Computed values

## clean (100) face of silicon with p(2×2)-ordered buckled dimers, band of the antisymmetric C-H stretch of CH3 bonded to Si (6 modes per cell) at the reacting site after the step SiMe3Cl → SiMe3* + Cl*, 1.2 nm² per periodic cell
rev-vdW-DF2 results
remark: not checked against measurements; the product may have lower forms
infrared intensity (per cell, field normal to the surface): 15 km/mol